- PbGe2Si5 in Pmm2: hybrid DFT (HSE06) (remark: without LO-TO splitting) highest phonon wavenumber at q = 0 (without LO–TO splitting) 473 cm-1